Calculated properties

Q: What does rev-vdW-DF2 give for CuSnO2 [P4mm] (remark: doubtful)?
A: The lattice constant c is 4.196 Å.

Q: What does PBE+U give for K3Cr2F9 [P63/mmc]?
A: The volume is 16.0 Å³/atom.

Q: What does PET-OMat-S+D3(BJ) (machine-learned potential) give for vacancy-ordered double perovskite Cs2HfCl6 (biaxially strained by -1.5% in the (110) plane)?
A: The volume is 30.9 Å³/atom.

Task: estimate the GGA-PBE result for Li3AgCl3Br [I4mm] (uniaxial strain ε = -1% along [110]).
Answer: lattice constant a 5.143 Å, lattice constant c 12.34 Å, density 3.204 g/cm³, mean distance to the nearest neighbour 2.513 Å, shortest distance from Cl to its first shell of neighbours 2.399 Å and mean transverse strain 0.412 %

Q: What does HSE give for In2Ga3P5 [R3m]?
A: The calculated smallest direct gap is 1.683 eV.
Experimentally, Ga0.6In0.4P (alloy, F-43m) has an optical gap of 1.85 eV (continuous film 3-3.5 nm thick on GaP(111), ion-implanted and annealed, light absorption edge extrapolation).

Task: estimate the r²SCAN result for ZrTi2N3 [Immm].
Answer: longest distance from Zr to its first shell of neighbours 2.237 Å

Q: What does GGA-PBE give for Co5Ag6Cu [P3m1]?
A: The lattice constant a is 2.744 Å, the lattice constant c is 26.89 Å, the density is 9.520 g/cm³, the mean distance to the nearest neighbour is 2.627 Å, the shortest distance from Cu to its first shell of neighbours is 2.744 Å and the longest distance from Cu to its first shell of neighbours is 2.762 Å.

Task: estimate the r²SCAN result for BaPbSn2O6 [Amm2] (+0.5% biaxial strain in the (001) plane) (remark: without LO-TO splitting).
Answer: top optical phonon 685 cm-1

Q: What does PET-OMAD-S (machine-learned potential) give for TiPtPd2Ge2 [P2/m]?
A: The energy of formation is -0.50 eV/atom.

Q: What does GGA-PBE give for Pd3Hg [Pm-3m]?
A: The elastic constant C44 is 53.77 GPa, the Poisson's ratio (Hill average) is 0.391, the longitudinal speed of sound in a polycrystal is 3.801 km/s, the transverse speed of sound in a polycrystal is 1.607 km/s and the elastic Debye temperature is 211.5 K.

Q: What does B3PW91 give for rock salt PbSe [Fm-3m]?
A: The calculated smallest direct gap is 1.196 eV.
Measurements on it find a smallest direct gap of 0.29 eV (rocksalt, 300 K, direct).

Task: estimate the r²SCAN result for NbW [Pm-3m].
Answer: bulk modulus 243 GPa